Relaxed structures from a DFT study of interstitial O near the interface of amorphous HfO2 on amorphous InGaZn4O7

They can include metastable forms and reference structures, such as a clean host or a free molecule. Learned potentials proposed many of the starting structures, and made any amorphous part.

A periodic cell (Ga11Hf40In11O158Zn44, charge -2), relaxed in r2SCAN:
264
Lattice="11 0 0 0 11 0 0 0 26.5684" pbc="T T T"
O 4.466 8.41 0.266
O 10.9 7.177 0.536
O 2.886 6.453 0.596
In 1.671 2.48 0.724
O 9.762 9.508 0.839
Zn 0.226 10.781 1.015
Zn 5.602 1.603 1.133
Zn 7.387 6.96 1.11
O 6.81 8.837 1.336
O 1.285 4.41 1.377
O 6.129 5.44 1.353
Zn 2.814 8.28 1.429
In 8.03 10.495 1.371
O 5.156 10.764 1.537
O 1.836 9.874 1.584
Zn 4.384 6.058 1.886
O 0.038 1.558 1.99
Zn 10.225 7.9 2.178
Zn 3.329 10.927 2.175
O 2.782 1.81 2.362
O 5.662 2.807 2.604
O 8.907 3.898 2.623
Zn 6.942 4.203 2.637
O 8.519 7.05 2.754
Zn 5.467 9.07 2.779
Ga 9.502 2.215 2.854
O 4.135 7.709 2.932
O 8.435 0.684 2.98
Zn 1.551 5.05 3.143
O 3.554 5.271 3.536
In 3.881 3.128 3.648
O 0.19 6.396 3.65
Zn 1.144 1.7 3.69
O 10.186 9.06 3.901
O 4.013 10.524 4.028
In 9.135 5.516 4.087
Zn 8.222 8.41 4.255
O 6.652 9.475 4.322
O 1.829 3.43 4.376
Zn 5.76 0.238 4.509
O 7.141 4.761 4.549
Zn 9.663 10.929 4.465
O 10.173 1.891 4.601
Ga 3.596 6.917 4.635
O 2.183 8.296 4.583
Ga 0.407 7.894 4.747
O 1.41 0.282 5.071
O 5.036 2.053 5.098
Ga 2.756 9.959 5.19
Zn 6.442 3.292 5.509
O 8.308 7.048 5.652
O 5.054 7.255 5.735
Zn 1.146 4.588 5.838
O 10.14 4.902 5.855
Zn 6.567 6.037 6.02
Zn 9.666 3.016 6.155
O 2.454 6.032 6.157
O 8.943 10.47 6.184
Zn 5.98 8.904 6.272
O 6.038 10.925 6.528
Ga 1.22 1.301 6.593
O 0.126 7.904 6.567
Zn 4.67 1.306 6.845
O 7.845 2.448 6.776
O 0.561 2.968 6.944
O 5.435 4.479 6.876
O 3.154 9.447 6.923
Ga 7.732 0.55 7.007
In 9.534 6.536 7.303
Zn 10.251 9.564 7.333
Zn 3.792 5.324 7.423
O 2.869 1.153 7.459
Zn 2.056 7.725 7.487
O 0.225 0.244 7.743
O 7.735 5.462 7.986
O 6.499 8.353 8.165
In 6.641 3.65 8.447
Ga 2.634 10.457 8.478
O 5.276 2.049 8.557
Zn 0.72 3.89 8.708
O 10.755 5.573 8.733
O 3.557 6.899 8.733
O 9.452 8.392 8.742
O 7.763 0.316 8.815
O 2.675 4.171 8.865
O 1.503 9.037 8.936
Zn 4.723 8.429 9.068
Zn 3.334 2.362 9.216
Ga 0.271 0.933 9.459
In 6.802 6.485 9.518
Zn 5.754 0.531 9.634
O 4.219 10.256 9.557
O 10.718 2.616 9.792
In 7.759 9.363 9.761
O 2.069 0.779 9.881
O 5.402 4.94 10.02
In 10.964 8.945 10.336
O 7.384 3.139 10.445
In 3.34 5.565 10.393
O 10.142 10.898 10.421
Zn 8.25 1.366 10.496
Ga 10.304 5.921 10.453
O 6.082 8.056 10.668
O 8.452 6.152 10.862
O 4.091 2.122 11.058
O 0.52 7.11 11.144
O 6.899 10.987 11.122
Zn 5.579 3.395 11.367
O 8.945 8.889 11.493
In 3.351 10.974 11.528
Zn 8.417 4.311 11.644
O 10.416 4.56 11.715
Zn 10.752 2.638 11.753
O 2.305 4.646 12.024
O 3.743 6.926 12.027
O 1.601 9.803 11.958
Zn 2.097 7.97 12.201
O 9.082 1.616 12.33
Zn 2.721 2.707 12.335
Zn 9.421 10.639 12.265
Ga 5.238 7.963 12.352
Zn 8.338 7.405 12.545
O 4.73 9.705 12.562
O 1.028 1.825 12.912
Zn 0.562 5.497 13.045
Zn 6.353 10.812 12.97
O 5.143 4.056 13.166
O 6.536 7.092 13.347
O 3.751 0.889 13.472
O 8.161 4.139 13.555
Zn 3.463 5.134 13.595
Zn 1.061 10.852 13.686
O 6.533 1.655 13.792
O 1.424 7.129 13.803
Ga 8.263 2.31 13.903
O 9.56 6.686 13.884
O 10.205 9.973 13.891
Zn 6.463 5.149 13.964
O 2.934 3.195 14.317
O 7.171 9.637 14.298
Zn 10.772 8.13 14.37
O 10.909 4.284 14.583
Zn 4.066 10.246 14.618
Hf 4.787 2.26 14.677
O 4.502 8.266 14.843
Hf 1.101 2.69 14.926
O 2.167 9.701 14.904
O 9.336 1.576 15.206
Hf 9.257 5.252 15.322
O 3.129 5.753 15.416
Hf 8.76 10.363 15.396
O 0.99 0.851 15.54
Hf 2.589 7.706 15.491
Hf 6.493 7.918 15.52
O 7.249 5.96 15.569
O 4.751 0.731 16.039
O 5.076 3.77 16.06
O 8.461 8.4 16.139
O 8.118 3.777 16.202
O 0.641 7.933 16.194
O 7.517 0.515 16.524
O 10.266 10.017 16.638
O 1.806 3.337 16.709
Hf 1.322 10.301 16.87
O 5.413 6.643 17.033
O 5.908 9.163 17.043
Hf 3.389 4.623 17.117
O 9.778 6.052 17.08
O 2.906 8.832 17.232
Hf 8.69 2.118 17.279
Hf 6.612 4.824 17.404
Hf 10.089 8.06 17.501
Hf 5.845 0.148 17.664
O 1.949 0.764 18.024
O 10.202 3.537 17.954
O 2.946 6.274 18.243
Hf 4.496 7.992 18.206
O 10.166 1.064 18.268
O 7.295 3.045 18.425
Hf 0.904 2.37 18.453
O 4.92 4.391 18.512
O 0.372 9.396 18.656
O 7.707 5.933 18.756
O 7.559 0.513 18.986
O 2.416 3.82 19.032
O 8.747 8.752 18.962
O 4.735 9.951 18.962
O 5.059 1.562 19.147
Hf 9.624 5.172 19.143
O 0.179 6.82 19.242
Hf 9.36 10.715 19.603
O 5.626 7.523 19.879
Hf 1.828 5.672 19.996
Hf 4.201 3.278 20.066
Hf 7.667 7.729 20.335
O 0.707 1.907 20.413
Hf 7.29 2.164 20.404
O 0.161 4.468 20.361
Hf 1.087 8.826 20.404
Hf 4.335 0.068 20.522
O 8.739 3.759 20.47
O 2.724 7.564 20.585
O 2.398 10.364 20.565
O 9.067 1.281 20.899
O 9.001 6.431 20.966
O 10.868 10.394 21.045
O 5.886 3.536 21.109
O 3.342 1.743 21.166
O 3.321 4.831 21.233
O 6.2 0.576 21.337
O 8.329 9.612 21.295
Hf 10.256 2.905 21.488
Hf 4.665 7.527 21.737
Hf 1.58 0.764 21.865
O 4.688 9.586 21.896
O 10.931 8.026 22.032
O 1.15 5.864 22.341
O 6.71 8.092 22.252
O 5.616 5.941 22.488
Hf 6.578 10.175 22.649
O 1.38 3.044 22.745
O 7.565 2.531 22.755
Hf 9.901 6.124 22.755
Hf 9.933 9.904 22.844
O 10.82 1.065 23.02
O 1.533 9.713 22.969
Hf 6.366 4.181 23.058
Hf 2.621 4.511 23.126
O 10.105 4.038 23.178
O 3.374 7.188 23.232
O 8.01 5.519 23.517
Hf 1.431 7.657 23.469
O 4.452 3.471 23.601
O 8.966 7.936 23.615
O 8.286 10.854 23.596
O 2.611 0.857 23.66
O 5.761 0.537 24.187
Hf 7.011 7.264 24.254
O 5.31 8.575 24.426
Hf 0.211 2.57 24.526
Hf 7.707 1.57 24.599
O 10.921 6.738 24.588
Hf 4.084 1.748 24.743
O 10.747 9.583 24.735
O 2.352 5.679 24.807
Hf 1.884 10.417 24.927
O 7.072 3.543 25.103
O 5.546 5.987 25.189
O 2.196 8.437 25.244
O 9.457 1.956 25.273
O 2.17 2.96 25.282
Zn 8.819 4.608 25.282
Hf 3.898 7.168 25.334
O 7.554 8.905 25.469
O 10.72 4.216 25.745
Hf 9.629 8.16 25.675
O 3.724 10.924 25.763
O 0.885 0.851 26.009
O 8.305 6.491 25.962
Hf 5.651 9.84 26.118
Zn 5.718 4.357 26.296
O 4.675 2.7 26.411
Hf 0.999 5.678 26.369
O 7.049 0.628 26.489

A periodic cell (Ga11Hf40In11O158Zn44), relaxed in r2SCAN:
264
Lattice="11 0 0 0 11 0 0 0 26.5684" pbc="T T T"
O 4.333 8.633 0.113
O 2.965 6.447 0.631
O 10.96 7.075 0.554
In 1.584 2.513 0.818
O 9.733 9.441 0.813
O 6.689 8.905 0.905
Zn 0.102 10.826 1.038
Zn 7.317 7.04 1.126
Zn 5.983 1.76 1.226
O 6.198 5.463 1.383
Zn 2.783 8.339 1.411
O 1.835 9.976 1.423
O 7.745 2.663 1.462
O 1.334 4.469 1.453
O 5.164 10.998 1.521
In 7.966 10.327 1.626
O 10.98 1.651 1.93
Zn 4.442 5.997 1.968
Zn 3.301 0.049 2.135
Zn 10.186 7.91 2.177
O 2.687 1.868 2.481
Zn 5.407 9.119 2.53
Ga 9.325 2.306 2.578
O 5.46 3.12 2.592
Zn 7.093 4.106 2.604
O 9.065 4.152 2.785
O 8.423 7.254 2.766
O 4.13 7.763 2.838
O 8.69 0.617 2.969
Zn 1.467 5.151 3.21
O 3.475 5.389 3.603
O 6.863 9.798 3.628
Zn 0.987 1.861 3.711
O 0.124 6.504 3.653
In 3.763 3.214 3.753
O 10.198 9.14 3.913
O 3.985 10.513 3.959
In 9.046 5.75 4.152
Zn 5.746 0.188 4.417
O 1.758 3.543 4.449
Zn 8.171 8.665 4.444
Zn 9.812 0.049 4.465
O 10.121 2.034 4.511
O 7.039 4.825 4.462
Ga 3.569 7.026 4.603
O 2.165 8.358 4.587
Ga 0.378 7.981 4.761
O 5.03 2.044 5.044
O 1.341 0.33 5.059
Ga 2.724 10.042 5.153
Zn 6.391 3.338 5.466
O 8.201 7.151 5.669
O 5.033 7.39 5.668
Zn 1.057 4.696 5.911
O 10.05 5.007 5.892
Zn 6.48 6.122 6.016
Zn 9.606 3.089 6.07
O 8.862 10.433 6.061
O 2.399 6.112 6.244
O 5.988 10.855 6.412
Ga 1.161 1.359 6.589
O 0.063 7.943 6.57
O 7.779 2.448 6.708
Zn 5.353 8.978 6.728
Zn 4.65 1.304 6.781
O 5.388 4.548 6.829
Ga 7.675 0.528 6.93
O 0.493 3.023 6.942
O 3.304 9.511 6.871
In 9.46 6.59 7.346
Zn 10.18 9.61 7.292
O 2.833 1.159 7.41
Zn 3.727 5.322 7.471
Zn 1.996 7.689 7.524
O 0.101 0.315 7.69
O 7.652 5.523 7.996
O 6.349 8.353 8.333
In 6.607 3.674 8.406
O 5.239 2.061 8.489
Ga 2.664 10.486 8.451
O 7.703 0.306 8.743
Zn 0.657 3.91 8.716
O 10.706 5.6 8.744
O 9.39 8.434 8.712
O 3.508 6.917 8.824
O 1.481 9.098 8.828
O 2.628 4.178 8.869
Zn 3.304 2.374 9.194
Ga 0.238 0.951 9.42
Zn 4.635 8.386 9.436
Zn 5.742 0.587 9.621
In 6.741 6.483 9.601
O 4.202 10.281 9.579
O 2.037 0.792 9.834
O 10.685 2.623 9.811
In 7.702 9.374 9.782
O 5.355 4.911 10.009
In 10.94 8.961 10.266
Zn 8.278 1.369 10.428
O 7.376 3.134 10.405
In 3.303 5.533 10.436
O 10.108 10.902 10.375
Ga 10.289 5.931 10.477
O 6.049 8.019 10.847
O 8.435 6.139 10.88
O 4.08 2.113 11.022
O 6.899 0.008 11.087
O 0.531 7.146 11.071
Zn 5.577 3.373 11.347
O 8.934 8.887 11.479
In 3.328 10.998 11.517
Zn 8.418 4.284 11.633
O 10.421 4.566 11.73
Zn 10.773 2.639 11.767
O 1.587 9.817 11.922
O 2.294 4.608 12.062
O 3.708 6.913 12.079
Zn 2.056 7.975 12.162
Zn 9.434 10.634 12.239
O 9.088 1.607 12.293
Zn 2.748 2.679 12.385
Zn 8.303 7.409 12.538
Ga 5.167 7.963 12.565
O 4.713 9.755 12.581
Zn 6.386 10.788 12.938
O 1.021 1.836 12.967
Zn 0.577 5.452 13.069
O 5.143 4.024 13.152
O 3.712 0.956 13.448
O 6.548 7.039 13.406
O 8.178 4.112 13.557
Zn 3.484 5.13 13.604
Zn 1.05 10.874 13.682
O 6.541 1.622 13.782
O 1.393 7.124 13.768
Ga 8.272 2.279 13.861
O 9.543 6.678 13.874
O 10.21 9.977 13.878
Zn 6.479 5.099 13.964
Zn 10.749 8.127 14.326
O 7.168 9.596 14.282
O 2.951 3.221 14.385
O 10.934 4.277 14.63
Zn 4.078 10.274 14.589
Hf 4.804 2.245 14.672
O 4.521 8.217 14.714
O 2.185 9.733 14.877
Hf 1.138 2.699 14.979
O 9.314 1.531 15.181
Hf 9.274 5.264 15.325
O 3.111 5.764 15.43
Hf 2.584 7.722 15.41
Hf 8.748 10.326 15.378
Hf 6.51 7.852 15.523
O 0.98 0.864 15.601
O 7.256 5.899 15.601
O 4.764 0.694 16.013
O 5.103 3.774 16.032
O 8.466 8.35 16.121
O 8.193 3.764 16.224
O 0.647 7.939 16.151
O 7.538 0.461 16.553
O 10.253 9.995 16.632
O 1.838 3.316 16.806
Hf 1.313 10.272 16.86
O 5.375 6.565 17.015
O 5.872 9.101 17.012
Hf 3.387 4.642 17.116
O 9.804 6.019 17.109
Hf 8.732 2.075 17.217
O 2.906 8.77 17.18
Hf 6.599 4.717 17.369
Hf 10.106 8.018 17.471
Hf 5.84 0.068 17.664
O 1.943 0.688 18.084
O 10.245 3.51 18.064
Hf 4.468 7.92 18.19
O 10.143 1.023 18.298
O 7.242 2.855 18.328
O 2.968 6.226 18.326
Hf 0.906 2.296 18.508
O 4.883 4.264 18.495
O 0.359 9.357 18.644
O 7.681 5.814 18.742
O 8.763 8.652 18.937
O 7.476 0.265 19.022
O 4.721 9.876 18.973
O 5.091 1.483 19.214
O 2.305 3.79 19.222
Hf 9.567 5.106 19.183
O 0.243 6.787 19.292
Hf 9.347 10.602 19.57
O 5.618 7.403 19.839
Hf 4.18 3.223 20.083
Hf 1.821 5.658 20.085
Hf 7.197 1.975 20.313
Hf 7.648 7.665 20.293
O 8.636 3.621 20.391
Hf 1.067 8.78 20.393
O 0.615 1.976 20.505
O 2.725 7.549 20.642
O 2.39 10.309 20.587
Hf 4.354 10.962 20.568
O 10.931 4.649 20.742
O 8.967 1.112 20.857
O 8.954 6.377 20.953
O 5.896 3.412 21.1
O 10.857 10.332 21.052
O 3.329 1.665 21.178
O 3.553 4.972 21.209
O 8.322 9.512 21.306
O 6.152 0.515 21.459
Hf 10.012 2.732 21.564
Hf 4.676 7.353 21.684
Hf 1.574 0.726 21.851
O 4.72 9.424 21.889
O 10.941 7.959 22.053
O 6.703 7.947 22.165
O 1.387 5.901 22.314
Hf 10.194 5.878 22.485
O 7.832 2.503 22.708
O 5.717 5.87 22.689
Hf 6.615 10 22.7
O 1.667 3.165 22.894
Hf 9.888 9.856 22.863
O 10.816 1.117 22.958
Hf 6.513 4.048 22.97
O 1.588 9.7 23.007
Hf 2.885 4.597 23.131
O 10.265 3.921 23.209
O 3.567 7.332 23.376
O 8.253 5.461 23.471
Hf 1.53 7.681 23.455
O 4.589 3.442 23.585
O 8.27 10.858 23.615
O 2.396 0.941 23.769
O 8.828 8.241 23.785
Hf 7.1 7.063 24.118
O 5.732 0.6 24.305
Hf 0.487 2.452 24.499
O 10.947 6.693 24.463
O 6.064 8.896 24.511
Hf 7.739 1.51 24.66
O 10.758 9.666 24.747
Hf 4.045 1.86 24.819
O 2.449 5.668 24.819
Zn 9.098 4.135 24.924
O 7.118 3.55 24.968
Hf 1.819 10.405 25.008
O 9.518 2.087 25.131
O 5.603 6.124 25.31
O 2.096 8.379 25.293
O 2.36 2.939 25.501
Hf 3.896 7.145 25.465
Hf 9.857 8.072 25.65
O 10.95 4.109 25.727
O 3.641 0.027 25.785
O 8.18 6.994 25.935
O 0.813 0.883 26.009
Hf 5.518 10.17 26.07
Zn 5.914 4.389 26.302
O 4.968 2.664 26.381
Hf 1.094 5.616 26.388
O 7.235 0.465 26.477

A periodic cell (Ga11Hf40In11O158Zn44, charge -2), relaxed in r2SCAN:
264
Lattice="11 0 0 0 11 0 0 0 26.5684" pbc="T T T"
O 4.298 8.575 0.17
O 10.932 7.071 0.532
O 2.931 6.413 0.624
O 7.798 2.259 0.678
In 1.557 2.484 0.818
O 9.747 9.418 0.912
Zn 0.156 10.766 1.06
Zn 7.312 7.001 1.157
O 6.574 8.795 1.169
Zn 5.91 1.91 1.315
O 6.13 5.443 1.322
O 1.285 4.443 1.446
O 5.272 0.098 1.486
Zn 2.792 8.297 1.488
O 1.882 9.954 1.483
In 7.926 10.26 1.753
O 10.891 1.636 1.917
Ga 9.096 2.288 2.013
Zn 4.37 5.911 1.954
Zn 3.405 0.02 2.109
Zn 10.153 7.839 2.198
O 2.659 1.796 2.447
Zn 6.955 4.313 2.69
O 5.508 3.077 2.758
O 8.898 3.945 2.752
O 8.436 7.106 2.78
Zn 5.446 8.932 2.813
O 4.09 7.629 2.893
O 8.556 0.792 2.992
Zn 1.438 5.086 3.221
O 3.455 5.274 3.611
Zn 0.906 1.757 3.676
O 0.124 6.474 3.658
O 6.941 9.772 3.746
In 3.717 3.11 3.755
O 10.181 9.133 3.929
O 4.141 10.322 3.885
In 9.074 5.598 4.128
Zn 9.658 0.044 4.436
Zn 5.793 0.216 4.428
O 1.689 3.465 4.41
O 7.099 4.827 4.628
O 2.179 8.283 4.609
Zn 8.228 8.654 4.621
Ga 3.544 6.894 4.655
Ga 0.377 7.969 4.755
O 1.622 0.298 4.981
O 10.47 1.655 5.115
O 4.979 1.975 5.09
Ga 2.84 9.953 5.108
Zn 6.345 3.295 5.427
O 8.275 7.103 5.712
O 5.048 7.334 5.66
Zn 1.092 4.593 5.935
O 10.077 4.919 5.887
Zn 6.518 6.092 6.059
O 8.774 10.314 6.075
Zn 9.617 3.036 6.191
O 2.425 6.048 6.236
Ga 0.984 1.315 6.418
O 5.947 10.821 6.439
O 0.094 7.914 6.576
O 7.76 2.392 6.72
Zn 5.36 8.928 6.715
Zn 4.562 1.238 6.809
Ga 7.64 0.478 6.936
O 5.359 4.49 6.86
O 3.332 9.452 6.872
O 0.575 3.03 7.064
In 9.495 6.532 7.336
Zn 10.157 9.564 7.282
O 2.741 1.136 7.405
Zn 3.727 5.274 7.505
Zn 2.025 7.691 7.498
O 0.098 0.245 7.675
O 7.663 5.476 8.008
O 6.357 8.325 8.329
In 6.593 3.627 8.385
Ga 2.627 10.498 8.412
O 5.212 2.022 8.501
O 7.701 0.273 8.749
O 9.402 8.403 8.734
Zn 0.672 3.907 8.784
O 10.721 5.602 8.771
O 3.515 6.909 8.818
O 1.509 9.076 8.844
O 2.639 4.179 8.929
Zn 3.261 2.338 9.16
Ga 0.223 0.952 9.372
Zn 4.627 8.396 9.414
Zn 5.735 0.553 9.616
In 6.737 6.467 9.581
O 4.175 10.281 9.568
O 10.626 2.603 9.812
In 7.71 9.352 9.786
O 2.005 0.792 9.853
O 5.356 4.914 10.027
In 10.954 8.97 10.257
Zn 8.281 1.356 10.416
O 7.362 3.115 10.395
In 3.317 5.548 10.45
O 10.11 10.903 10.369
Ga 10.275 5.953 10.488
O 6.046 8.015 10.83
O 8.421 6.146 10.886
O 4.046 2.122 11.024
O 6.895 0.002 11.087
O 0.512 7.161 11.108
Zn 5.559 3.361 11.333
In 3.313 0.009 11.506
O 8.931 8.892 11.491
Zn 8.408 4.277 11.603
O 10.415 4.568 11.722
Zn 10.751 2.631 11.758
O 1.58 9.825 11.936
O 2.277 4.644 12.067
O 3.707 6.932 12.088
Zn 2.054 7.989 12.182
Zn 9.443 10.637 12.237
O 9.072 1.604 12.293
Zn 2.716 2.704 12.357
Zn 8.298 7.417 12.543
Ga 5.173 7.981 12.543
O 4.71 9.765 12.567
Zn 6.379 10.803 12.935
O 1.007 1.85 12.96
O 5.141 4.044 13.135
Zn 0.579 5.477 13.056
O 6.541 7.067 13.408
O 3.703 0.949 13.457
O 8.171 4.129 13.529
Zn 3.483 5.142 13.605
Zn 1.056 10.889 13.684
O 6.527 1.641 13.773
Ga 8.257 2.299 13.85
O 1.396 7.149 13.793
Zn 6.476 5.119 13.95
O 9.547 6.702 13.876
O 10.215 9.991 13.883
O 2.936 3.232 14.34
Zn 10.757 8.146 14.344
O 7.163 9.624 14.289
O 10.933 4.303 14.614
Zn 4.09 10.294 14.6
Hf 4.786 2.258 14.66
O 4.524 8.253 14.731
O 2.195 9.755 14.885
Hf 1.13 2.722 14.972
O 9.301 1.548 15.166
Hf 9.278 5.288 15.321
O 3.106 5.79 15.418
Hf 2.598 7.751 15.438
Hf 8.748 10.345 15.381
Hf 6.504 7.879 15.54
O 0.972 0.882 15.584
O 7.256 5.926 15.583
O 4.781 0.73 16.021
O 5.067 3.808 15.989
O 8.467 8.383 16.135
O 8.178 3.783 16.175
O 0.664 7.997 16.174
O 7.566 0.463 16.579
O 10.257 10.037 16.643
O 1.884 3.316 16.77
Hf 1.322 10.305 16.862
O 5.374 6.609 17.01
O 5.877 9.139 17.026
Hf 3.38 4.675 17.11
O 9.837 6.083 17.074
Hf 8.739 2.118 17.195
O 2.928 8.818 17.198
Hf 6.587 4.706 17.331
Hf 10.118 8.076 17.494
Hf 5.86 0.116 17.692
O 10.309 3.564 17.873
O 1.94 0.74 18.063
O 7.157 2.805 18.225
Hf 4.489 7.959 18.215
O 10.126 1.086 18.316
O 2.977 6.275 18.31
Hf 0.894 2.341 18.492
O 4.869 4.281 18.464
O 7.702 5.738 18.644
O 0.359 9.433 18.662
O 8.773 8.689 18.966
O 4.749 9.909 19.004
O 7.468 0.272 19.07
Hf 9.586 5.134 19.088
O 5.084 1.502 19.221
O 2.287 3.851 19.177
O 0.27 6.877 19.272
Hf 9.366 10.649 19.589
O 5.675 7.469 19.864
Hf 4.161 3.252 20.059
O 8.765 3.536 20.064
Hf 1.827 5.709 20.076
Hf 7.212 2.031 20.311
Hf 7.672 7.791 20.394
Hf 1.075 8.822 20.407
O 0.615 2.017 20.482
Hf 4.371 0.006 20.594
O 2.762 7.603 20.619
O 2.404 10.357 20.566
O 10.925 4.713 20.689
O 8.975 1.107 20.891
O 8.914 6.38 20.913
O 5.875 3.478 21.031
O 10.879 10.377 21.072
O 3.326 1.707 21.167
O 3.53 4.979 21.178
O 8.354 9.577 21.35
O 6.145 0.607 21.527
Hf 9.964 2.793 21.534
Hf 4.698 7.462 21.709
Hf 1.573 0.768 21.824
O 10.929 7.993 22.039
O 4.706 9.513 21.956
O 6.697 8.08 22.224
O 7.951 2.817 22.341
O 1.387 5.944 22.287
Hf 10.196 5.934 22.45
O 5.765 5.929 22.616
O 10.839 1.148 22.942
O 1.694 3.208 22.888
Hf 6.53 4.089 22.917
Hf 9.837 10.023 22.901
Hf 6.604 10.158 22.853
O 1.642 9.711 22.988
Hf 2.908 4.642 23.113
O 10.307 3.986 23.162
O 3.547 7.286 23.355
O 8.283 5.556 23.474
Hf 1.504 7.71 23.45
O 8.265 0.057 23.643
O 4.589 3.458 23.557
O 2.41 0.978 23.754
O 8.767 8.401 23.844
Hf 7.093 7.13 24.126
O 5.814 0.668 24.418
O 10.905 6.756 24.441
Hf 0.526 2.473 24.472
O 5.959 8.893 24.541
O 10.781 9.711 24.747
Hf 4.076 1.876 24.832
Zn 9.104 4.12 24.812
O 2.412 5.677 24.814
O 7.142 3.526 24.859
O 9.565 2.095 25.037
Hf 1.855 10.425 24.982
Hf 7.748 1.464 25.198
O 5.586 6.125 25.252
O 2.116 8.401 25.275
O 2.372 2.935 25.521
Hf 3.872 7.141 25.462
O 10.94 4.109 25.7
Hf 9.83 8.144 25.665
O 3.663 0.023 25.775
O 0.831 0.873 26.02
O 8.145 7.075 25.951
Zn 5.958 4.406 26.21
Hf 5.521 10.082 26.21
O 7.471 10.819 26.331
O 4.979 2.723 26.366
Hf 1.066 5.609 26.388
